DFT results

formula  space group  case  method  remark  result  experiment
hexagonal IrAl₅Cu  P-6m2  -  SevenNet-0 (machine-learned potential)  -  lowest optical phonon at the zone centre (negative if imaginary) 20.25 cm⁻¹  -
orthorhombic Mg₃ZnO₄  Cmmm  -  DFT-PBE  -  volume 9.7 Å³ per atom  -
orthorhombic W₃Cr₅  Cmm2  -  PET-OMat-S (machine-learned potential)  -  volume 13.5 Å³ per atom  -
orthorhombic germanium monosulfide  Ibam  -  optB88-vdW  doubtful: it includes the strain energy of another functional's geometry  formation energy -0.31 eV per atom  GeS (Pnma): formation enthalpy = -69 kJ/mol (298 K)
orthorhombic HfNbO₄  Cmmm  -  WC  doubtful: it includes the strain energy of another functional's geometry  energy relative to the P-4m2 structure -25.67 meV/atom  -
KGaF4  I-4m2  -  DFT-PBE  -  mean electron effective mass 0.67 electron masses  -
GdPtHgCd  F-43m  -  PET-OMat-S (machine-learned potential)  -  formation energy -0.56 eV per atom  -
monoclinic In₅AlP₄As₂  Cm  biaxially strained by +2% in the (001) plane  DFT-PBEsol  -  energy relative to the unstrained cell 8.298 meV/atom; mean in-plane stress, positive in tension 2.565 GPa  -